| Crystal | Space group | Case | Method | Remark | Result | expt. |
|---|---|---|---|---|---|---|
| hafnium titanium oxide Hf3TiO8 | Fmm2, #42 | neutral O vacancy (4-fold site), 24-atom supercell, referenced to the pure elements | MACE-MPA-0 (machine-learned potential) | - | formation enthalpy 5.07 eV | - |
| PbSnSeTe | R3m | (11-20) surface, 4.4 Å film | HSE06@PBE | - | theoretical direct gap Eg,dir 1.759 eV | - |
| TiO2 (titania) | P3_121, #152 | (10-11) surface plane, slab thickness = 3.9 Å | WC | - | theoretical band gap 2.71 eV | bulk TiO2 (phase not stated): band gap 3.0 eV (bulk) |
| Al5PAs4 | R3m, #160 | - | WC | doubtful: it includes the strain energy of another functional's geometry | ΔHf -0.48 eV per atom | - |
| NaAg3Ta2Sb2O12 | R3, #146 | - | GGA-PBE | - | ΔHf -1.62 eV per atom | - |
| B2 WMo | - | (110) surface plane, slab thickness = 17.9 Å | EAM (force field) | - | specific surface energy 2.39 J/m² | - |
| GaAlPSb | P3m1 | (11-20) surface, 6.1 Å film | GGA-PBEsol | - | specific surface energy 0.55 J/m² | - |
| GeSi2N4 | P2_1/m, #11 | - | GGA-PBEsol | doubtful: it includes the strain energy of another functional's geometry | ΔHf -0.82 eV per atom | - |